Simulation summary

Mg₂NCl (magnesium nitride chloride) (R3̄m) | EV93 | computed direct band gap: 2.701 eV
HfPdCu (I4mm) | r2SCAN+SOC | average volume per atom: 15.9 Å³ per atom
Cl1 Ir1 Te1 (P3m1) | rev-vdW-DF2 | computed direct band gap: 1.356 eV
YAgSe2 (P2/m) | PET-OMat-S+D3(BJ) (machine-learned potential) | average volume per atom: 25.3 Å³ per atom
PtRh2Cd (Cmmm), on the lattice of PtRh2Zn | MS-PBEl | near-Fermi-level density of states (DOS, window half-width ≈ 0.2 eV): 0.855 states/eV per atom | mean magnitude of the group velocity on the Fermi surface: 4.521 10⁵ m/s
Ir1 Si1 Te1 (P2₁/c) | HSE06 hybrid DFT | computed direct band gap: 1.811 eV
Ga2 In1 (R3̄m) | r2SCAN meta-GGA | near-Fermi-level density of states (DOS, window half-width ≈ 0.2 eV): 0.347 states/eV per atom | mean magnitude of the group velocity on the Fermi surface: 11.43 10⁵ m/s | orientationally averaged unscreened plasma frequency: 7.774 eV | intraband plasma frequency ωp (E ∥ ab): 7.249 eV | intraband plasma frequency ωp (E ∥ c): 8.731 eV | direction-averaged resistivity scaling figure of merit (ρ0λ): 10.42 10⁻¹⁶ Ω m²
Cu3 In1 (I4/mmm), on the lattice of Cu3Al | MACE-MPA-0 (machine-learned potential) (remark: without LO-TO splitting) | ω_max(Γ): 269 cm-1
CuPdNi2 (P2/m) | r2SCAN meta-GGA | near-Fermi-level density of states (DOS, window half-width ≈ 0.4 eV): 0.918 states/eV per atom | spin polarisation near the Fermi level: -63.70 % | ω_max(Γ) of the simulation cell: 303.0 cm-1 | largest on-site spin moment: 0.778 μ_B | mixing energy relative to PdNi and CuNi in the R3̄m structure: 13.75 meV/atom
CaGeF6 (R-3) | HSE06 hybrid DFT | C33: 38.86 GPa | C44: 19.27 GPa | VRH Poisson's ratio: -0.018 | polycrystalline longitudinal sound velocity: 3.215 km s⁻¹ | polycrystalline transverse sound velocity: 2.293 km s⁻¹ | ΘD (elastic): 292.2 K
CdHgZn2S4 (R3m) | PBEsol+U | computed direct band gap: 0.673 eV
MgHfRuRh (F-43m) | GGA-PBEsol | ΘD (elastic): 363.6 K
Ni2 Ru1 Y3 (P4/mmm), on the lattice of Y3RuAu2 | r2SCAN meta-GGA | ρ × λ parallel to the c axis: 10.53 10⁻¹⁶ Ω m²
C2 Mo2 Nb1 (R3̄m) | r2SCAN meta-GGA | ρ × λ parallel to the c axis: 12.06 10⁻¹⁶ Ω m²
Cr4 Ta1 Ti1 (F4̄3m), -2% biaxial strain in the (110) plane | HSE03+SOC | average volume per atom: 13.0 Å³ per atom
C1 Hf1 S1 V1 (P6̄m2) | r2SCAN+SOC | average volume per atom: 13.0 Å³ per atom